Simulation summary

4H-SiC (P63mc), O on C's site, 4H polytype, charge +2, C3v symmetry, atom: the defect's O, with 4 Si as neighbours; r2SCAN meta-GGA; on-site force constant (stiffest axis, with all other atoms held): 8.64 eV/Å²; on-site force constant (middle axis, with all other atoms held): 8.51 eV/Å²; on-site force constant (softest axis, with all other atoms held): 8.37 eV/Å²
m-HfO2, complex formed by Si on the Hf site and a Li interstitial defect, charge -1, C1 symmetry, atom: the defect's Li, with 5 O, 1 Si and 4 Hf as neighbours; r2SCAN meta-GGA; on-site force constant (stiffest axis, with all other atoms held): 9.17 eV/Å²; on-site force constant (middle axis, with all other atoms held): 5.74 eV/Å²; on-site force constant (softest axis, with all other atoms held): 5.06 eV/Å²